| crystal | symmetry | method | result |
|---|---|---|---|
| monoclinic C₃H₂F₃N₃S | P2₁/c, #14 | r2SCAN+rVV10 | minimum hydrogen–nitrogen bond distance d_min 1.02 Å; minimum carbon–nitrogen bond distance d_min 1.29 Å; minimum carbon–fluorine bond distance d_min 1.34 Å; minimum carbon–sulfur bond distance d_min 1.73 Å |
| alpha-EuB₂O₄ | - | r²SCAN | magnetization 0.96 T |
| Ba6BiTe2At3 | C2/m | r2SCAN+rVV10 | minimum barium–bismuth bond distance d_min 3.43 Å; minimum barium–tellurium bond distance d_min 3.44 Å; minimum barium–astatine bond distance d_min 3.67 Å |
| monoclinic Ag₅BiSe₆ | C2/m, #12 | r²SCAN | Ag 4d PDOS per atom integrated over occupied states 9.7; mean energy of the filled silver 4d states measured from the Fermi level -4.11 eV; Bi 6s PDOS per atom integrated over occupied states 1.9; mean energy of the filled bismuth 6s states measured from the Fermi level -10.66 eV; Bi 6p PDOS per atom integrated over occupied states 2.3; Se 4p PDOS per atom integrated over occupied states 4.6 |
| triclinic NiMn₂Fe₃(PO₄)₆ | P1, #1 | r2SCAN+U | pressure derivative of the band gap 27.9 meV/GPa; calculated bandgap volume deformation potential αV -3.13 eV; calculated hydrostatic deformation potential of the lowest direct gap (dE/d ln V) -2.59 eV; d ln μ/d ln V of the magnetic moment μ 0.38; bulk modulus −V(∂P/∂V) 112 GPa |
| tetragonal Ca₅MgGa₄ | P4/mmm, #123 | r²SCAN | R(450 nm) 56 %; R(550 nm) 59 %; R(633 nm) 68 %; R(650 nm) 70 % |
| trigonal TiCo₃Ga₂ | P3̄m1, #164 | r²SCAN | elastic modulus c11 328 GPa; elastic modulus c12 110 GPa; elastic modulus c13 91.8 GPa; elastic modulus c33 342 GPa; elastic modulus c44 89.9 GPa; elastic modulus c14 22.9 GPa |
| cubic Nb₆MoPt | Pm3̄, #200 | r²SCAN | dNN(Nb–Nb) 2.57 Å; minimum niobium–molybdenum bond distance d_min 2.90 Å; minimum niobium–platinum bond distance d_min 2.91 Å |
| cubic NpRh₃H | Pm3̄m, #221 | r²SCAN | real dielectric function ε1(633 nm) 1.4; imaginary part of the dielectric function at 633 nm 17 |
| BaCu2Sn | P63/mmc | r²SCAN | lightness (L*) 76; CIELAB a* -1; CIE b* 6; CIELAB chroma C* 6 |
| BaAs2O6 | P-31m | r2SCAN shifted to the HSE06 gap | real part of the refractive index at 589 nm with the electric field perpendicular to c 1.83; refractive index at 589 nm for light polarized along c 1.81 |
| orthorhombic Ba₄BiSbO₈ | Cmmm, #65 | r²SCAN | minimum antimony–oxygen bond distance d_min 1.98 Å; minimum bismuth–oxygen bond distance d_min 2.30 Å; minimum barium–oxygen bond distance d_min 2.47 Å |
| tetragonal Cd₅TeS₄ | I4̄m2, #119 | r2SCAN+rVV10 | Cd 4d PDOS per atom integrated over occupied states 10; occupied Cd 4d band center relative to the valence band maximum -8.18 eV; Te 5s PDOS per atom integrated over occupied states 1.9; occupied Te 5s band center relative to the valence band maximum -10.65 eV; Te 5p PDOS per atom integrated over occupied states 5.1; occupied Te 5p band center relative to the valence band maximum -1.82 eV |
| monoclinic TlPaI₆ | C2/m, #12 | r2SCAN+rVV10 | Tl 6s PDOS per atom integrated over occupied states 2.0; occupied Tl 6s band center relative to the valence band maximum -3.88 eV; Tl 6p PDOS per atom integrated over occupied states 1.0; Pa 6d PDOS per atom integrated over occupied states 2.8; Pa 5f PDOS per atom integrated over occupied states 1.7; occupied Pa 5f band center relative to the valence band maximum -0.98 eV |
| tetragonal LaCu₄Ga₈ | I4/mmm, #139 | r²SCAN | electronic density of states at the Fermi level N(EF) 0.31 per eV per atom |
| Sc2Ti2Sn2N | I4/mmm | r²SCAN | modulus of the nitrogen nuclear quadrupole coupling e²Qq/h 0.800 MHz; position of the highest-frequency peak in the nitrogen NQR spectrum 0.622 MHz |
| orthorhombic SrLu₂S₄ | Pnma, #62 | r²SCAN | pressure derivative of the band gap -49.3 meV/GPa; calculated bandgap volume deformation potential αV 3.42 eV; calculated hydrostatic deformation potential of the lowest direct gap (dE/d ln V) 3.42 eV; bulk modulus −V(∂P/∂V) 69.3 GPa |
| cubic YPd₄In | F4̄3m, #216 | r²SCAN | mean net atomic charge of Y from Bader analysis 1.76 e; mean net atomic charge of Pd from Bader analysis -0.53 e; mean net atomic charge of In from Bader analysis 0.37 e |
| tetragonal LiScO₂ | I4₁/amd, #141 | r²SCAN | VB1–VB2 splitting 0.00 eV |
| ScHfAg2Sn2 | P3m1 | r²SCAN | C_abs/V of a small sphere in water (400–700 nm) 13 μm²/μm³; C_abs/V of a small sphere in water (700–1350 nm) 4.2 μm²/μm³ |
| tetragonal ZrOS | P4/nmm | r2SCAN shifted to the HSE06 gap | real part of the refractive index at 589 nm with the electric field perpendicular to c 3.23; refractive index at 589 nm for light polarized along c 3.13 |
| K6Br5F | C2/m | r2SCAN+rVV10 | calculated min. direct gap 4.92 eV |
| orthorhombic SrZnAl₃ | Cmcm, #63 | r²SCAN | cell volume per atom 21 A^3/atom |
| Hf2ON2 | Cc | r²SCAN | b-axis electron effective mass 0.90 m_0; me* at 3° from [101̄] 1.2 m_0; conduction-band effective mass at 24° from the normal to the (001) plane 2.7 m_0 |